## the reaction Mo((CH3)3CN)2(N(CH3)2)2(g) + 4 SiH3Cl(g) → MoSi2(s) + (CH3)3CNH2(g) + CH3C(CH2)CH3(g) + 2 CH3NCH2(g) + 2 SiCl2(g) + 13/2 H2(g) + 1/2 N2(g)
ωB97M(2) with measured sublimation enthalpies and rev-vdW-DF2's formation energy of the solid results
remark: the same calculation in ωB97M-V missed its lab check
ΔH(298 K) of reaction: 2.55 eV

## amorphous In-Ga-O with In:Ga = 1:5, O atom (bonded to 3 Ga at 1.88 to 1.96 Å), defect-free, melt-quenched sample 4
HSE06 on r2SCAN geometries results
remark: such values missed their lab check; a learned potential made the glass
¹⁷O NMR quadrupolar coupling parameter C_Q: 6.96 MHz

## amorphous In-Zn-O with In:Zn = 2:1, In atom (bonded to 5 O; 3.66 Å from the defect) at an O vacancy (charge 0; the missing O was bonded to 3 In and 1 Zn; nearest metals In at 1.6 Å, In at 2.1 Å, In at 2.4 Å, Zn at 2.7 Å and In at 3.7 Å)
r2SCAN results
remark: not checked against measurements; a learned potential made the glass; it may ionize in a larger cell; with the core hole its sign may differ
ΔEB(In 1s, initial state) with respect to the pristine-film In average: -0.19 eV
initial-state contribution to the In 1s binding energy shift, referenced to the same atom with no defect present: 0.02 eV

## Si₅₂N₅₆H₁₆ model of Si-rich a-SiN:H with 13% hydrogen content, reaction Si-H + H2 → Si-H + H2 of one molecule with one Si-H bond, at one 1.48 Å bond picked as typical, with the attacked Si bonded to 1 H and 3 N, and the leaving H to 1 Si, at the transition state
r2SCAN+rVV10 results
remark: the glass is a bond-switching model; other bonds change too
imaginary frequency (rest of the glass fixed): 1324 cm^-1
distance between the attacked Si and the leaving H: 1.75 Å
Si–H distance (attacked atom to the molecule's attacking atom): 1.68 Å
distance d(H–H) between the molecule's attacking atom and the atom being transferred: 1.08 Å
separation between the leaving and transferred hydrogen atoms: 1.03 Å

## zb-AlN supercell whose cation sublattice is 2.08% silicon and whose anion sublattice is 2.08% carbon, relaxed lattice parameters and positions (zero stress), one Al₄₇SiCN₄₇ SQS, no configurational averaging
PBEsol results
remark: not checked against measurements
unit-cell edge length a: 4.377 Å

## gaseous GaCl2(hmds), name: (bis(trimethylsilyl)amido)dichlorogallium
B2GP-PLYP-D3(BJ)//ωB97X-D3(BJ) results
remark: not checked against measurements
adiabatic ionization potential: 8.49 eV
adiabatic electron affinity EA_ad: 1.38 eV
anion vertical detachment energy: 2.84 eV

## uncovered, distorted (100) face of TaN in its cubic phase, C atom (bonded to H and 2 C, and to Ta of the surface; C-C 1.38 to 1.46 Å, C-surface Ta 2.74 Å; one of 2 alike) of intact adsorbed CoCp2, adsorption density 0.65 nm⁻²
RPBE ΔSCF on r2SCAN+rVV10 geometries results
remark: not checked against measurements; the thin slab distorts; the surface is metastable, as it has a lower form; partly dissociated, with a bond stretched by over 18%; the slab is probably too thin, so it may be 0.4 eV off
XPS chemical shift of C 1s vs. C bonded to 4 H in CH₄(g) (adsorbate-free surface work function added): -3.21 eV

## reaction Al(N(CH3)2)2(iPr-amd)* → Al(N(CH3)2)2* + iPr-amd* on Al/Cu-terminated η2-CuAl(001) (axes b < c < a), iPr-amd: N,N'-diisopropylacetamidinate
RPBE//rev-vdW-DF2 results
remark: DFT didn't follow the whole path
energy barrier for the surface reaction from the adsorbed initial state: 1.83 eV
transition-state level on the energy profile, with the gas-phase reactant as zero: 1.47 eV

## HZO [Pc, monoclinic], Ga_Hf-N_O complex, polar orthorhombic phase, Hf and Zr in alternate (001) planes, charge +1, spin 1/2, on the O site with 2 Hf and 1 Zr at a mean 2.11 Å, about C1 symmetry, nucleus: O with 2 Zr at 1.97 to 2.04 Å, 2.79 Å from the atom with the most spin
PBEsol on HSE06 geometries results
a_iso(¹⁷O): -5.13 MHz
A_dip(¹⁷O) (A∥ = A_iso + 2A_dip): -4.02 MHz
¹⁷O NQCC: -1.23 MHz
site spin magnetisation (Voronoi-cell integration): 0.025 electrons

## adsorbate-free Ta (110) facet, surface Ta atom (bonded to 10 Ta, and to O of the adsorbate; 0.2 Å above the adsorbate-free surface's top heavy atom; one of 2 alike) beside intact adsorbed acetylacetone (enol), adsorption density 0.81 nm⁻²
r2SCAN on r2SCAN+rVV10 geometries results
Bader atomic charge q(Ta) in the electronic ground state: 0.23 e
atoms-in-molecules (AIM) charge on Ta with the core vacancy present and its charge counted: -0.46 e

## the first intermediate in the aqueous cleavage of the Si-N bond of Si(NHSiH3)(NH2)2-NHSiH3 (a cluster model of silicon nitride) by water (helped by NH3), 3 further explicit waters, etchant at 1 mol/L, associative path; at this point: adduct
ωB97M-V/SMD//B3LYP-D4 results
Si(central)–N(leaving) Wiberg index: 0.73
net atomic charge of the silicon centre from intrinsic atomic orbitals: 1.69 e
IAO-derived partial atomic charge on the N being displaced: -1.17 e
Si-O Wiberg bond order (new bond): 0.45

## tin at the Σ9 (114)[11̄0] symmetric tilt grain boundary in fcc rhodium, one solute per 1.23 nm² of boundary area
r2SCAN results
remark: this method missed its lab check
E_seg at the most favorable segregation site, relative to a substitutional site in bulk Rh (negative if bound): -0.64 eV